{"formula": "SrPt6B2", "sg": "P6/mmm", "xc": "optB86b-vdW", "V/N [Å3/atom]": 16.8}
{"formula": "yttrium silver sulfide (YAgS2)", "sg": "C2", "xc": "PET-OMat-S+D3(BJ) (machine-learned potential)", "V/N [Å3/atom]": 21.4}
{"formula": "Ba3Sr", "sg": "Cmmm", "xc": "DFT (r2SCAN)", "electron-phonon resistivity at 300 K [μΩ cm]": 37.5}
{"formula": "Cs4Sn4Br5Cl7", "sg": "Pm", "xc": "r2SCAN+D3(BJ)", "remark": "doubtful: it includes the strain energy of another functional's geometry", "alloy formation enthalpy from the Pnma parent compounds CsSnBr3 and CsSnCl3 [meV per atom]": 5.444}
{"formula": "CuAl3As2S2", "sg": "P-4m2", "xc": "DFT (PBEsol)", "frequency of the lowest Γ-point optical mode (negative values denote imaginary frequencies) [cm⁻¹]": 68.41}
{"formula": "magnesium gold nitride (Mg3AuN)", "sg": "Pm-3m", "xc": "hybrid DFT (HSE06)", "bulk modulus K [GPa]": 90}
{"formula": "W2Zr2S7Se", "sg": "P3m1", "xc": "rVV10", "remark": "without LO-TO splitting", "top zone-centre optical mode [cm⁻¹]": 391}
{"formula": "B4CO4", "sg": "I-4", "xc": "HISS", "elastic stiffness constant C13 [GPa]": 149.2, "elastic stiffness constant C33 [GPa]": 517.0, "elastic stiffness constant C44 [GPa]": 310.8, "VRH Poisson's ratio": 0.160, "aggregate compressional wave velocity VP [km s⁻¹]": 13.54, "polycrystalline transverse sound velocity [km s⁻¹]": 8.613}
{"formula": "V-Mn compound V3Mn", "sg": "Cmmm", "xc": "DFT (PBEsol)", "remark": "without LO-TO splitting", "top zone-centre optical mode [cm⁻¹]": 288}
{"formula": "TiCu4Al", "sg": "Cmmm", "xc": "DFT (PBEsol)", "remark": "without LO-TO splitting", "top zone-centre optical mode [cm⁻¹]": 315}
{"formula": "Ba-Co-Zn compound Ba2Co2Zn", "sg": "R-3m", "xc": "HSEsol", "average DOS within approximately ±0.2 eV of the Fermi level [states/eV per atom]": 0.542, "near-EF spin polarization [%]": 25.24, "maximum site-projected spin moment [Bohr magnetons]": 1.934}
{"formula": "Ag-Cu-Sn compound Ag2CuSn", "sg": "Pmmm", "xc": "DFT (PBEsol)", "theoretical density [g/cm^3]": 9.823, "nearest-neighbor distance averaged over all atoms [Å]": 2.835, "unit-cell parameter a [Å]": 3.986, "unit-cell parameter b [Å]": 4.032, "unit cell dimension c [Å]": 4.186, "average nearest-neighbor distance at the 12-coordinate Sn site [Å]": 2.877}